crystal; space group; method; mass density [g/cm^3]; signed distance to the hull of all other phases (positive above) [meV atom⁻¹]; cohesive energy per atom [eV atom⁻¹]
ordered AlTe0.5Se0.5; P-6m2; r2SCAN+rVV10; 3.86; 49; 3.77